First-principles data

Task: estimate the r2SCAN+SOC result for In substituting for B (site 3 of 3) in AlB6N7 in C2 (1 in 24) (remark: doubtful: it includes the strain energy of another functional's geometry).
Answer: substitution energy 7.2 eV

Q: What does MACE-MPA-0 (machine-learned potential) give for a gallium substitutional on aluminum in Heusler NbCo2Al in Fm-3m (1 out of 8)?
A: The substitution energy is 0.4 eV.

Task: estimate the optB88-vdW result for a lead substitutional on niobium in A15 Nb3Pt (1 out of 24).
Answer: substitution energy 1.7 eV

Task: estimate the r2SCAN+D3(BJ)-ATM result for a selenium substitutional on oxygen in antiperovskite Sr3GeO in Pnma (1 out of 8).
Answer: substitution energy 3.2 eV

Q: What does PBEsol give for a zinc substitutional on aluminum (next to 3 Al, 1 Hf and 12 Mn) in trigonal HfMn8Al3 in P3m1 (1 out of 9)?
A: The substitution energy is 1.0 eV.

Q: What does PBEsol give for a zinc substitutional on aluminum (site 2 of 3) in monoclinic ScGa3Al3N7 in Cm (1 out of 9)?
A: The substitution energy is 4.3 eV.

Q: What does r2SCAN+rVV10 give for an indium substitutional on niobium in fergusonite YNbO4 in C2/c (1 out of 4) (remark: doubtful: it includes the strain energy of another functional's geometry)?
A: The substitution energy is 8.9 eV.

Q: What does r2SCAN+rVV10 give for a cobalt substitutional on magnesium in rhombohedral MgCN2 in R-3m (1 out of 16)?
A: The substitution energy is 3.5 eV.

Task: estimate the r2SCAN+D3(BJ) result for Lu substituting for La in LaInOSe2 in Aem2 (1 in 8).
Answer: substitution energy 0.6 eV

Task: estimate the SCAN+rVV10 result for a cadmium substitutional on indium (site 1 of 2) in rhombohedral ScInO3 in R3 (1 out of 8) (remark: doubtful: it includes the strain energy of another functional's geometry).
Answer: substitution energy 3.4 eV

Q: What does r²SCAN give for a potassium substitutional on strontium in tetragonal SrNiSn3 in I4mm (1 out of 5)?
A: The substitution energy is 1.3 eV.

Q: What does r²SCAN give for an indium substitutional on titanium in orthorhombic AgMnTiS4 in Imma (1 out of 4) (remark: doubtful: it includes the strain energy of another functional's geometry)?
A: The substitution energy is 2.8 eV.

Task: estimate the r²SCAN result for an yttrium substitutional on strontium in tetragonal Sr2SnO4 in P4_2/ncm (1 out of 8).
Answer: substitution energy 0.3 eV

Task: estimate the PBEsol result for Sc substituting for Al in BaAl2O4 in P6322 (1 in 12).
Answer: substitution energy -0.2 eV

Task: estimate the TM result for an aluminum substitutional on gold in rhombohedral Nb3AuN in R-3m (1 out of 7) (remark: doubtful: it includes the strain energy of another functional's geometry).
Answer: substitution energy 0.1 eV

Q: What does r2SCAN+rVV10 give for an iridium substitutional on cobalt in tetragonal VCoPtPd in I-4m2 (1 out of 8) (remark: doubtful)?
A: The substitution energy is -0.3 eV.